First-principles data

When gaseous GaH2(AsH3) (name: (arsine)dihydridogallium) is calculated with binary-encounter-Bethe (BEB) theory on Hartree-Fock orbitals with an ωB97M-V threshold (remark: this method missed its lab check), the peak total electron-impact ionisation cross-section is 9.38 Å².
When polar Pca2₁ ZrO2 with cation-site fractions of 3.12% Zn and 3.12% Mo (stress-free, one SQS (Zr30ZnMoO64), homogeneous switching, polar layers become spacers and spacers become polar) is calculated with r2SCAN+rVV10 (remark: this method missed its lab check; another path to the same state is lower; real films switch at far lower fields), the intrinsic coercive field for forward switching, from the steepest slope of the energy path is 12.2 MV/cm and the intrinsic coercive field from the maximum slope of the switching path, backward is 12.2 MV/cm.
We ran r2SCAN+rVV10//rev-vdW-DF2 on H* on Al-terminated θ-CuAl2(001) with 6.8 I* per nm² (A = 1.46 nm²) (remark: the same calculation in rev-vdW-DF2 missed its lab check on clean surfaces; the surface itself rearranges) and found that its ΔE_f (vs. H2(g)) is -0.22 eV and its adsorption energy difference from the bare surface (positive if weaker) is -0.14 eV.
When the reaction AlH(Cp)* → Al(Cp)* + H* on Al/Co-terminated CoAl(110) is calculated with harmonic transition-state theory on r2SCAN+rVV10//rev-vdW-DF2 (remark: the same calculation in rev-vdW-DF2 missed its lab check on barriers; an adsorbate's ring lies on the surface, and has nearly left its metal; the slab's lower magnetic state isn't used), the log10 of the forward rate constant in s⁻¹ at 200 °C is 12.8, the log10 of the forward rate constant in s⁻¹ at 300 °C is 12.8 and the log10 of the forward rate constant in s⁻¹ at 400 °C is 12.8.
We ran a collision-limit estimate on CCSD(T)//PBE0-D3(BJ) on the gas-phase reaction Al(SiH3)Cl2 → AlCl2 + SiH3 (remark: not checked against measurements) and found that its log10 k_∞ (s⁻¹), upper bound, 200 °C is -14.7, its log10 k_∞ (s⁻¹), upper bound, 300 °C is -9.0 and its log10 k_∞ (s⁻¹), upper bound, 400 °C is -5.1.
When the band of the antisymmetric deformation of CH3 bonded to Si (mixed with the antisymmetric deformation of CH3 bonded to Ru and Si; 2 modes per cell) at the reacting site after the step SiHMe3 → SiMe3* + H* on bare Ru(0001) (1.0 nm² cell) is calculated with r2SCAN+rVV10 (remark: such values missed their lab check in r2SCAN+rVV10; the product may have lower forms), the intensity-weighted harmonic frequency ΣI_iω_i/ΣI_i is 1440 cm^-1 and the harmonic frequency with H replaced by D is 1041 cm^-1.
We ran r2SCAN + one-dimensional multiphonon theory with HSE06 coupling on interstitial In in zinc-blende InP (F-43m) (net spin 0 μB at charge +3 and 1 μB at charge +2) (remark: other routes probably dominate; such values missed their lab check badly, and real capture can be far faster) and found that its direct multiphonon electron capture cross-section at 300 K, charge state +3 is 6.4e-20 cm².
We ran ωB97M-V//r2SCAN+rVV10 on ZrCl4 adsorbed on the hydroxylated (0001) surface of α-Al2O3 carrying 5.1 terminal and 5.1 bridging OH per nm² (coverage 0.73 × 10¹⁴ cm⁻², molecular state) (remark: not checked against measurements; a bond of the surface opens) and found that its adsorption energy (negative if bound) is -2.16 eV.
We ran r2SCAN+rVV10 on an NbOI2-type monolayer of NbOI2 (at +4% strain along the halogen-bridged axis with the other axis held, relaxed from a polar start) (remark: this method missed its lab check) and found that its ferroelectric displacement of the metal cations along the M–O chain axis is 0.104 Å.
When gas-phase electron-impact dissociative ionization of MoO2Cl2·THF to neutral MoOCl2·THF + O⁺, with 2 electrons outgoing (thf: tetrahydrofuran) is calculated with ωB97M-V//ωB97X-D3(BJ) (remark: not checked against measurements; a ground state's spin is unsure), the thermochemical threshold E_th(0 K) is 19.05 eV.
We ran HSE06 on tungsten substituting for germanium in tetragonal germanium dioxide (charge +1, spin 1/2, about D2h symmetry, nucleus: O with 3 Ge at 1.85 to 1.92 Å, 4.51 Å from the atom with the most spin, mean of 4 alike) and found that its smallest-magnitude principal value of the ¹⁷O hyperfine tensor is -0.86 MHz, its ¹⁷O HFC principal value A_ii (second largest in magnitude) is -0.87 MHz, its largest-magnitude principal value of the ¹⁷O hyperfine tensor is -2.40 MHz and its core spin-polarisation contribution to A_iso(¹⁷O) is 0.29 MHz.
We ran HSE06+rVV10 on r2SCAN+rVV10 geometries on Sr adatom on suspended single-layer 1H-MoS2 with a single Re_Mo substitution (remark: the same calculation in r2SCAN+rVV10 missed its lab check) and found that its binding energy at the most stable site, relative to the free atom (positive = bound) is 2.14 eV, its relative energy of the permeation transition state (reference: isolated atom) is 5.19 eV, its relative energy of the deepest site (zero: adatom on pristine sheet) is -0.56 eV and its saddle-point energy for permeation through the sheet, relative to an adatom on the pristine sheet is 6.77 eV.
We ran LAK with a full core hole on r2SCAN geometries on an O atom (neighbours Ga at 1.79 Å (which has 4 O), Ga at 1.88 Å (5 O), Ga at 1.92 Å (6 O)) in amorphous Ga2O3 (defect-free, quenched sample 5, 1 eV broadening, energy scale calibrated to ZnO's measured peak) (remark: such values missed their lab check; a learned potential made the glass) and found that its oxygen K-edge photoabsorption onset (defined by σ reaching 0.25 Mb) is 532.97 eV, its O K-edge XAS centroid (528–548 eV) is 539.20 eV, its oxygen K-edge absorption peak energy (1st of 3 peaks) is 536.0 eV, its O K-edge absorption peak energy (2nd of 3 peaks) is 539.3 eV and its energy position of peak 3 of 3 in the O K-edge absorption spectrum is 542.4 eV.
We ran HSE06 on r2SCAN geometries on cubic ZnS (F-43m) with In on 6.25% of the Zn sites (1.6×10²¹ cm⁻³) (periodic array of neutral dopants, at the undoped r2SCAN lattice, no spin-orbit coupling) (remark: not checked against measurements) and found that its calculated mean energy of the majority-spin in-gap impurity band above the valence band maximum is 2.84 eV, its calculated lower edge of the majority-spin in-gap impurity band relative to the VBM is 2.46 eV, its calculated in-gap impurity band (IB) upper edge for majority spin (VBM = 0) is 2.87 eV, its occupation of the spin-up (majority) impurity band in the bandgap is 100 %, its fraction of the majority-spin in-gap impurity band localized on In is 43 % and its weight of the majority-spin in-gap impurity band on the neighbors of In is 45 %.
We ran r²SCAN on calcium-doped cubic rocksalt AlN (12.5% of cation sites) with a compensating nitrogen deficiency of 4.17% of the N sites (fully relaxed, single Al42Ca6N46 SQS) (remark: not checked against measurements) and found that its lattice constant a is 4.173 Å.
When InGaZnO4:Br (R3m) at a doping concentration of 7.7×10²⁰ cm⁻³ (1.56% of O replaced) (Ga and Zn in separate layers, periodic neutral dopants, site beside 1 Ga and 3 Zn, undoped r2SCAN lattice, no SOC) is calculated with LAK on r2SCAN geometries (remark: the same calculation in HSE06 missed its lab check), the absorption-edge blueshift of the pristine host in the rigid-band approximation (RBA) at equivalent electron doping is 0.979 eV, the optical effective mass for the same electron doping modeled by a rigid Fermi-level shift in the undoped host is 0.394 m_e and the ħω_p (unscreened, undoped host in the RBA, equal electron density) is 1.64 eV.
We ran RPBE//rev-vdW-DF2 on Rh(CH2CHCH2)(CO)2 adsorbed on Si-terminated MnP-type RhSi(011) (axes b < a < c) precovered with 7.6 I per nm² (1.58 nm² cell) (remark: a rough estimate, and no saddle; the path's top lies elsewhere) and found that its energy barrier for the molecule to penetrate the adlayer, relative to the gas phase is 3.12 eV.
We ran r2SCAN on r2SCAN+rVV10 geometries on a C atom (in C9H23HfN3; bonded to H, N and C) of the adsorbed product of the step O-Hf(NEtMe)3* + O → O-Hf(NEtMe)2(NMeCHMe)* + OH (earlier: Hf(NEtMe)4 binds at O-H and loses NEtMe as HNEtMe) on hydroxylated monoclinic HfO2(-111) surface (2.3 terminal OH/nm², 2.3 bridging OH/nm²) (at a coverage of 0.76/nm²) (remark: the product may have lower forms) and found that its net Bader charge of the carbon atom in the ground state is 0.41 e, its final-state partial charge on C from Bader analysis, including the charge of the core hole is -0.63 e, its ground-state μ_spin(C) is 0.35 μB, its local spin moment of C in the presence of the core hole is 0.29 μB and its Bader electrons gained by the adsorbate upon core-hole creation (overestimates the charge transfer) is 0.20.
We ran TASK on YPt2Si2 (I4/mmm, tetragonal) (remark: not checked against measurements; the lattice has imaginary phonons at 295 K in one or more functionals) and found that its total Fermi surface area, summed over both spins is 27.1 Å⁻², its mean Fermi velocity v_F is 6.77 ×10⁵ m/s and its DOS at E_F is 0.489 states/(eV atom).
We ran PBEsol on the band of the O-H stretch of hydrogen-bonded OH bonded to Al and Si (one mode per cell) at the reacting site after the step Al-O-H* + HfCl4 → Al-O-HfCl3* + HCl (earlier: AlMe3 monomer binds at O-H and loses Me as CH4, then H2O replaces the grafted group's Me with OH, releasing CH4 (twice)) on (101) surface of α-cristobalite SiO2 with 4.9 Q³ silanols/nm² (simulation cell of 1.6 nm²) (remark: not checked against measurements; the product may have lower forms) and found that its out-of-plane IR intensity per cell is 280 km/mol.
When the aqueous-phase hydrolysis of the Zr-O linkage by H3O⁺ in the Zr(OH)3-OZr(OH)3 cluster representing ZrO2 (hydrolysis reaction, 6 additional explicit waters, etchant concentration 1 mol/L) is calculated with ωB97M-V/SMD//B3LYP-D4 (remark: this method missed its lab check; includes the metal's uptake of water; the metal may hold too few waters; forms with a further bridge, which can be much lower, were left out), the electronic energy of the entrance-channel complex relative to the separated-reactant asymptote is -221.1 kJ mol⁻¹, the electronic energy of the transition state relative to the separated reactants (Zr-O forms and Zr-O breaks) is -159.5 kJ/mol and the relative electronic energy of the product complex (separated reactants set to zero) is -184.8 kJ mol⁻¹.
We ran HSE06 on Hf on Al's site next to Mg on Al's site in wurtzite AlN (P63mc) (in its lowest form at each charge) (remark: not checked against measurements) and found that its ΔE^f (q = +1, E_F = E_v, hydrostatic, ΔV/V_0 = -1.5%) is 262 meV, its ΔE^f (q = +1, E_F = E_v, hydrostatic, ΔV/V_0 = +1.5%) is -256 meV, its strain-induced shift in formation energy under -2% in-plane biaxial strain on (001), q = +1, E_F = E_VBM is 556 meV, its strain-induced shift in formation energy under +2% in-plane biaxial strain on (001), q = +1, E_F = E_VBM is -569 meV, its change in defect formation energy at -1% strain under uniaxial stress along [100] for charge state +1, most favorable orientation, Fermi level at the VBM is 93 meV and its change in defect formation energy at +1% strain under uniaxial stress along [100] for charge state +1, most favorable orientation, Fermi level at the VBM is -102 meV.
When a Zn atom (bonded to 4 O at 1.92 to 2.07 Å) in amorphous phase of InGaZnO4 (3 K/ps quench) (non-defective cell, melt-quench realization 6) is calculated with r²SCAN (remark: such values missed their lab check; a learned potential made the glass), the electric quadrupole interaction constant C_Q(⁶⁷Zn) is 21.8 MHz and the quadrupolar asymmetry is 0.54.
When a Zn atom (neighbours O at 1.85, 1.91 and 1.94 Å; nearest metal Zn at 3.28 Å; 2.68 Å from the defect) at an O vacancy (charge +2; the missing O was bonded to 3 In and 1 Zn; nearest metals In at 2.2 Å, In at 2.3 Å, Zn at 2.7 Å, In at 2.7 Å and In at 3.4 Å) in indium zinc oxide (amorphous, 5 In per 1 Zn) is calculated with LAK on r2SCAN geometries (remark: such values missed their lab check; a learned potential made the glass), the electric quadrupole interaction constant C_Q(⁶⁷Zn) is 56.1 MHz and the quadrupolar asymmetry is 0.17.